First-principles data

Ba2ZnTeO6 in R-3m, (0001) surface, ending in half a plane of Zn over Ba, from the bulk band edges / HSE / EA: 1.82 eV
schafarzikite-type MgO4Sb2, Te_{Sb} center / r2SCAN with HSE06 band edges / zero-phonon line energy E_ZPL for capture of a hole by the defect with charge 0: 2.54 eV / relaxation energy for hole capture in charge state 0: 0.90 eV / ⟨ħω⟩ (h⁺ capture, initial q = 0): 54 meV / lower bound on the Huang–Rhys factor S for hole capture in charge state 0: 16.5 / classical activation barrier to radiationless hole capture at a centre of charge 0: 0.75 eV / peak emission energy Eem for hole capture at charge 0 (if radiative): 1.64 eV